Compound	Case	Theory	Remark	Result
a-InGaZnO (In:Ga:Zn = 2:3:1)	O atom (bonded to 4 In at 2.10 to 2.24 Å), pristine, quenched model 5	r²SCAN with semicore states	such values missed their lab check; a learned potential made the glass	¹⁷O quadrupolar coupling constant C_Q -1.44 MHz
hydroxylated monoclinic ZrO₂(1̄11) surface (4.5 bridging OH/nm²)	adsorbed product of the step O-H* + Ti(NMe2)4 → O-Ti(NMe2)3* + HNMe2, surface coverage 0.75 nm⁻²	r²SCAN on r²SCAN+rVV10 geometries	the product may have lower forms	vacuum-level shift upon adsorption (vs. the adsorbate-free surface) -0.29 eV
surface reaction Mo(CH₂CHCH₂)₄(ads) + O(ads) → Mo(CH₂CHCH₂)₃(CH₂CHCH)(ads) + OH(ads) on Mo(110) bearing 9.1 preadsorbed O per nm²	slab area 1.75 × 10⁻¹⁴ cm² per cell	optB88-vdW//rev-vdW-DF2	the same calculation in rev-vdW-DF2 missed its lab check on clean surfaces' barriers	energy barrier measured from the isolated adsorbed reactants 1.62 eV
amorphous In-Ga oxide (In:Ga = 1:1)	In atom (bonded to 6 O; 2.24 Å from the defect) at an O vacancy (charge +2; the missing O was bonded to 4 In; nearest metals In at 2.1 Å, In at 2.2 Å, In at 2.2 Å, In at 2.2 Å and Ga at 3.4 Å)	r2SCAN meta-GGA	not checked against measurements; a learned potential made the glass; without the cell's charged background, about 0.2 eV higher per unit of positive charge; with the core hole its sign may differ	In 1s binding energy shift in the initial-state approximation, relative to the In mean in the pristine film -0.23 eV; In 1s BE shift (initial state only, same atom, defective minus pristine) -0.18 eV